Computed values

WC gives CsCl-type MgTl a density of states N(E) averaged over approximately EF ± 0.2 eV of 0.371 states/eV per atom, an avg. Fermi velocity vF of 13.36 10⁵ m/s, a Drude plasma energy ħω_p averaged over directions of 8.832 eV and a ρ0λ averaged over transport directions of 8.927 10⁻¹⁶ Ω m². DFT (LDA) gives cubic Bi1 Ca6 N2 Sn1 (space group Fm-3m) a density of states N(E) averaged over approximately EF ± 0.2 eV of 0.440 states/eV per atom, a G_VRH of 46.85 GPa, a Young's modulus E in the Hill approximation of 111.8 GPa, an elastic constant C11 of 120.2 GPa, an elastic constant C12 of 30.95 GPa and an elastic constant C44 of 48.37 GPa. DFT-PBEsol gives NbMoN2 (space group P-3m1) (+3% uniaxial strain along [0001]) a density of states N(E) averaged over approximately EF ± 0.2 eV of 0.421 states/eV per atom. DFT-PBEsol predicts that monoclinic Ta1 W6 (space group C2/m) ((001) biaxial strain, ε = -3.6%) (remark: doubtful: the k-mesh, or the interpolation on it, may be too coarse) has a density of states N(E) averaged over approximately EF ± 0.2 eV of 0.404 states/eV per atom. DFT-PBEsol predicts that a sheet of TaWS2Se2 has a density of states N(E) averaged over approximately EF ± 0.2 eV of 0.487 states/eV per atom. DFT (LDA) gives B2 WMo a density of states N(E) averaged over approximately EF ± 0.2 eV of 0.536 states/eV per atom and an avg. Fermi velocity vF of 6.268 10⁵ m/s. DFT-PBEsol predicts that tetragonal Fe1 Mn1 O6 Pb2 (space group P4/mmm) has a density of states N(E) averaged over approximately EF ± 0.2 eV of 0.398 states/eV per atom, a DOS spin polarization near EF of 33.23 % and a largest single-site spin moment (m_max) of 2.728 μ_B. DFT-PBE predicts that cubic O4 Sn3 Zn1 (space group Pm-3m) has a density of states N(E) averaged over approximately EF ± 0.2 eV of 0.237 states/eV per atom. DFT-PBE gives rhombohedral Al1 Bi4 Ga3 (space group R3m) a density of states N(E) averaged over approximately EF ± 0.2 eV of 0.073 states/eV per atom. DFT-PBE gives hexagonal Ba1 Ni4 Pb1 Si2 (space group P-6m2) (lattice parameters set to CaNi4PbSi2 values) a density of states N(E) averaged over approximately EF ± 0.2 eV of 0.613 states/eV per atom. DFT-PBE predicts that W7Mo (space group P-4m2) (-0.8% uniaxial strain along [001]) has a density of states N(E) averaged over approximately EF ± 0.2 eV of 0.334 states/eV per atom, an E_strained − E_unstrained of 1.842 meV/atom and an applied uniaxial stress (σ > 0 for tension) of -4.325 GPa. PW91 gives tetragonal Hf1 Mo1 N3 Ru1 (space group I4mm) a density of states N(E) averaged over approximately EF ± 0.2 eV of 0.765 states/eV per atom.